Simulation summary

InGaZnO4 with an amorphous structure, O atom (bonded to 2 In, 1 Ga and 2 Zn; 3.01 Å from the defect) at an O vacancy (charge 0; the missing O was bonded to 1 In, 1 Ga and 2 Zn; nearest metals In at 1.7 Å, Zn at 1.9 Å, Zn at 2.1 Å, Ga at 2.6 Å and In at 3.3 Å) | LAK on r²SCAN geometries (remark: such values missed their lab check; a learned potential made the glass) | C_Q(¹⁷O): 1.19 MHz
ordinary In-O bond in the near-interface region of a-SiO2 on a-InGaZnO4, model 2, 0.2 Å into the amorphous SiO2 from interface 2, total charge 0, reaction: In-O + H2O → In-OH + H-O | RPBE (remark: one path at one site in one model; the bonds that change differ from those named; the reactants have a lower arrangement; not checked against measurements) | forward barrier height: 0.79 eV | ΔE_rxn: 0.42 eV
gas-phase abstraction from GeCl2 by SiH3 to form GeCl and SiH3Cl | transition-state theory with Eckart tunneling on PW6B95-D3(BJ)//ωB97X-D3(BJ) (remark: overstated, as the saddle lies below the reactants) | log10(k_∞/cm³ molecule⁻¹ s⁻¹) at 100 °C: -9.4 | log10(k_∞/cm³ molecule⁻¹ s⁻¹) at 200 °C: -9.4 | log10(k_∞/cm³ molecule⁻¹ s⁻¹) at 300 °C: -9.8 | log10(k_∞/cm³ molecule⁻¹ s⁻¹) at 400 °C: -10.2
bare (-111) surface of monoclinic ZrO2, ligand transfer O* + CCl4 → O-CCl3* + Cl*, which hands Cl to a top Zr atom (originally bonded to 6 O), 1.33 nm² cell | r²SCAN+rVV10 (remark: the ligand ends on another atom) | Cl-Zr distance in the product between the atoms that were meant to bond: 3.21 Å | d(C–O) of the new bond in the product: 1.27 Å
gaseous InFI⁻, singlet, anion of: fluoroiodoindium | ωB97X-D3(BJ) | R_In–F: 2.063 Å | R_In–I: 2.903 Å | bond angle ∠(F–In–I): 97 degrees
gas-phase dissociation AsCl2(OtBu) → AsCl(OtBu) + Cl | r²SCAN-D4//ωB97X-D3(BJ) (remark: not checked against measurements) | bond dissociation energy at 0 K: 3.32 eV
amorphous oxide with a metal composition of In:Ga:Zn = 4:2:3, In atom (bonded to 6 O at 2.13 to 2.30 Å), defect-free, quenched sample 4 | LAK on r²SCAN geometries (remark: such values missed their lab check, which had only other elements; a learned potential made the glass) | C_Q (e²qQ/h) of ¹¹⁵In: -182 MHz
Si3N4 (P63/m), β-Si3N4-type structure, in compression along [2-1-10], other stresses relaxed | RPBE | compressive true stress σ_true at 0.8% compressive strain: 2.48 GPa | compressive true stress σ_true at 2% compressive strain: 6.16 GPa | compressive true stress σ_true at 4% compressive strain: 12.0 GPa | compressive true stress σ_true at 6% compressive strain: 17.5 GPa | compressive true stress σ_true at 8% compressive strain: 22.5 GPa | compressive true stress σ_true at 10% compressive strain: 27.1 GPa
Si(111), with one H on each top Si atom, etch step (*Si)GeHCl2 + HCl(g) → *SiH + GeHCl3(g) (HCl breaking the last Ge-Si back bond), 1.15 nm² cell | rev-vdW-DF2//r²SCAN+rVV10 (remark: r2SCAN+rVV10 missed its lab check on barriers) | forward barrier from the adsorbed state: 1.88 eV | ΔE_TS vs. isolated reactants: 1.63 eV | reverse activation energy relative to the adsorbed products: 1.88 eV
H + Nb system (two neutral atoms in free space), lowest electronic state found | scalar-relativistic r²SCAN | energy of the next electron configuration found above the lowest at 0.35 Å separation: 0.61 eV | energy of the next electron configuration found above the lowest at 0.4 Å separation: 0.07 eV | energy of the next electron configuration found above the lowest at 0.45 Å separation: 0.68 eV | energy of the next electron configuration found above the lowest at 0.5 Å separation: 0.96 eV | energy of the next electron configuration found above the lowest at 0.8 Å separation: 0.95 eV | energy of the next electron configuration found above the lowest at 0.9 Å separation: 0.83 eV
Ga2O3 with an amorphous structure, H atom (neighbours Ga at 1.58 Å (which has 3 O), Ga at 2.06 Å (5 O); nearest O at 2.49 and 2.52 Å) at interstitial H (charge -1; as H on metal; nearest metals Ga at 1.6 Å, Ga at 2.1 Å, Ga at 2.8 Å, Ga at 2.8 Å and Ga at 3.5 Å) | HSE06 on r²SCAN geometries (remark: such values missed their lab check, which had only other elements; a learned potential made the glass; usually not the lowest form at this charge) | ²H QCC (C_Q): 0.068 MHz | quadrupolar asymmetry: 0.35
H_i (within the layer) in free-standing single-layer InSe | r²SCAN+rVV10 + spin-orbit coupling (remark: such values missed their lab check) | (1+/1−) CTL above the VBM: 1.29 eV | (1+/1−) CTL below the CBM: 0.75 eV | vacuum-referenced (+1/-1) charge transition level: -4.95 eV
an adatom of Sn on free-standing monolayer 1T-SnS2 | r²SCAN+rVV10 (remark: such values missed their lab check) | (2+/1+) CTL above the VBM: 0.75 eV | (2+/1+) CTL below the CBM: 1.21 eV | vacuum-referenced (+2/+1) charge transition level: -6.37 eV
gas-phase reaction AlH2(SMe) → AlH + MeSH | transition-state theory on PBE0-D3(BJ) (remark: not checked against measurements) | log10 of the first-order rate coefficient at the high-pressure limit, in s⁻¹, at 200 °C: -14.1 | log10 of the first-order rate coefficient at the high-pressure limit, in s⁻¹, at 300 °C: -9.2 | log10 of the first-order rate coefficient at the high-pressure limit, in s⁻¹, at 400 °C: -5.8
bare Ru(0001), reaction [CH3O3S]* + Hf(NMe2)4 → NMe2* + [CH3O3S]Hf(NMe2)3* (Hf(NMe2)4 = tetrakis(dimethylamido)hafnium) at a full inhibitor layer of methanesulfonic acid (bound by MeSO3H → CH3SO3* + ½ H2; 5.7 per nm²), 1.57 nm² cell, gas at 10 Pa | transition-state theory on rev-vdW-DF2//r²SCAN+rVV10 (remark: not checked against measurements; a surface atom is drawn up, over an unknown barrier; from a constrained structure, not a true saddle; includes a rearrangement of the surface; the final products' energy is unknown; with estimated vibrations) | log10 of the net rate per site in s⁻¹ at 150 °C, ignoring competing reactions: -61.7 | log10 of the net rate per site in s⁻¹ at 250 °C, ignoring competing reactions: -51.2 | log10 of the net rate per site in s⁻¹ at 350 °C, ignoring competing reactions: -44.0
gaseous ZrCl3(NHMe), name: trichloro(methylamido)zirconium | ωB97X-D3(BJ) | Hirshfeld atomic charge of Zr: 0.65 e | minimum Hirshfeld charge on a single Cl atom: -0.20 e | Hirshfeld charge of the most positive chlorine atom: -0.19 e | Hirshfeld charge on the methylamido ligand: -0.06 e
wurtzite AlN with a B cation site fraction of 25% and every dopant column along c fully occupied, stress-free, Al36B12N48 cell, lowest unconstrained path found for polarization reversal in 48 formula units | r²SCAN+rVV10 | V/N_cation at the transition state: 18.70 Å³ | lattice parameter ratio c/a of the transition-state structure: 1.639 | calculated E_gap (at the transition state): 4.23 eV
wurtzite AlN (P63mc, #186), v_N-Zn_Al associate, in its lowest form at each charge | DD-r²SCAN (remark: not checked against measurements) | charge-state +2 relaxation volume, Fermi level pinned to the valence band edge: 10.0 Å³ | relaxation volume (charge state +2, electron reservoir at the CBM): 24.1 Å³ | biaxial strain coefficient of the formation energy ((001) plane, tensile strain positive) in charge state +2, Fermi energy at the valence-band maximum: -37 meV/% | strain derivative of the defect formation energy for uniaxial stress along [100] (tensile strain positive), charge state +2, E_F at the VBM, minimum over defect orientations: -28 meV/% | maximum strain derivative of the defect formation energy over orientations, uniaxial tension along [100], charge state +2, Fermi level at the VBM: -6 meV/%
Ni-site vacancy at the Ni/Si-terminated surface of the MnP-type NiSi(010) slab, ideal cut | RPBE (remark: not checked against measurements; its lowest form is Si vacancy plus Ni vacancy plus Si on Ni's site plus Ni adatom; a lower form of the defect may exist; this ideal face wouldn't be stable in equilibrium) | E_f^eff at 300 °C (relative to stoichiometric bulk): 0.19 eV
an isolated pair of neutral S and Te atoms, lowest electronic state found, head-on collision, by centre-of-mass energy | scalar-relativistic ωB97M-V (remark: not checked against measurements; the basis may hold a barely bound electron too tightly) | r_min at 3000 eV: 0.3898 Å
InGaZnO4 (R3m) with Tl on 25% of the Ga sites (3.1×10²¹ cm⁻³), crystal with Ga and Zn in separate layers, periodic array of neutral dopants, at the undoped r2SCAN lattice, site symmetry 3m | r²SCAN (remark: not checked against measurements) | mean radius R_1 of the first coordination shell of Tl: 2.119 Å | minimum nearest-neighbor bond length d_min of Tl: 2.100 Å | maximum nearest-neighbour distance of Tl: 2.159 Å | Tl offset from the regular lattice position: 0.06 Å | average distance from the original host atom to its nearest neighbors before substitution: 1.932 Å
RuO4 adspecies on the Al termination of RuAl(100) | optB88-vdW//rev-vdW-DF2 (remark: the same calculation in rev-vdW-DF2 missed its lab check on binding energies; the surface itself rearranges) | ΔG_ads (harmonic approximation, 200 °C, 10 Pa): -6.94 eV | ΔG_ads (harmonic approximation, 300 °C, 10 Pa): -6.65 eV | ΔG_ads (harmonic approximation, 400 °C, 10 Pa): -6.37 eV
O-vacancy defect near the interface of an amorphous HfO2 film on amorphous In2O3, 2.0 Å into the amorphous HfO2 from interface 1, total charge 0, reaction: the O vacancy + H2 → 2 H on its cations | HSE (remark: one path at one site in one model; the H2 is bound to the site; more than one step, with one saddle converged; not checked against measurements) | reverse energy barrier: 1.26 eV
gas-phase ion-pair formation e⁻ + Zr(NH2)3(NMe2) → Zr(NH2)2(NMe2)⁺ + NH2⁻ + e⁻ | B2GP-PLYP-D3(BJ)//ωB97X-D3(BJ) (remark: not checked against measurements) | thermochemical threshold E_th(0 K): 9.08 eV